{"compound": "amorphous InGaZnO4", "system": "Ga atom (bonded to 4 O; 3.30 Å from the defect) at interstitial H (charge -1; as a hydroxyl; nearest metals Zn at 2.6 Å, Zn at 2.7 Å, In at 2.7 Å, Ga at 3.1 Å and Ga at 3.3 Å)", "method": "LAK on r²SCAN geometries", "remark": "such values missed their lab check; a learned potential made the glass; metals trap two of the electrons, and in HSE06 such forms are almost never as stable as charge +1; includes a lasting rearrangement of the glass; the sign means little, as η is near 1", "quadrupole coupling C_Q of ⁷¹Ga [MHz]": 15.1}